Computed values

[DFT-PBEsol] LaRh2Si2 (Fmmm): unit-cell parameter a = 5.792 angstrom, cell length b = 5.786 angstrom, unit-cell parameter c = 10.22 angstrom, mass per unit volume = 7.772 g/cm³, average nearest-neighbor distance = 2.555 angstrom, mean separation ⟨d⟩ between lanthanum and its 16 closest neighbors = 3.224 angstrom
[DFT-r2SCAN] IrCu2Al9 (P4/mmm), Sn(Al) center (site 4 of 4), on 1 of 36 sublattice sites: unit-cell parameter a = 3.890 angstrom, unit-cell parameter c = 11.70 angstrom, ⟨d_NN⟩ (dopant site, 12-fold coordination) = 2.864 angstrom, change in average atomic volume = 1.398 %
[DFT-r2SCAN] CsBF4 (Pnma), K(Cs) center, on 1 of 4 sublattice sites: unit-cell parameter a = 9.470 angstrom, cell length b = 5.621 angstrom, unit-cell parameter c = 7.574 angstrom, ⟨d_NN⟩ (dopant site, 17-fold coordination) = 3.221 angstrom, change in average atomic volume = -5.438 %
[DFT-r2SCAN] NbWMo4 (Cmm2): unit-cell parameter a = 3.171 angstrom, cell length b = 4.496 angstrom, unit-cell parameter c = 13.49 angstrom, mass per unit volume = 11.41 g/cm³, average nearest-neighbor distance = 2.722 angstrom, shortest interatomic distance = 2.708 angstrom